Computed values

Crystal, Case, Theory, Remark, "Relative Gibbs energy of the pre-reactive complex (25 °C, separated reactants as zero) [kJ mol⁻¹]", "ΔG‡(TS1) relative to separated reactants (Si–F formation + 2 H transfers, 25 °C) [kJ mol⁻¹]", Gibbs free energy of the intermediate (adduct) relative to the separated reactants at 25 °C [kJ mol⁻¹], Free energy of the product complex with respect to the isolated reactants at 25 °C [kJ mol⁻¹]
the aqueous cleavage of the Si-Br bond of SiH3-Br by HF, "3 further explicit waters, etchant at 1 mol/L, associative path", DLPNO-CCSD(T)/CBS//B3LYP-D4 plus ωB97M-V/SMD solvation, this method missed its lab check, 28.3, 32.7, 1.1, -18.2